{"formula": "amorphous La39Nb33Ti28 oxide", "xc": "r2SCAN", "remark": "a learned potential made the glass", "dielectric constant κ (static)": 25.9}
{"formula": "melt-quenched amorphous HfO2-SiO2-Ta2O5 (molar ratio 57.6:37.7:4.7)", "xc": "r2SCAN", "remark": "a learned potential made the glass", "dielectric constant κ (static)": 11.3}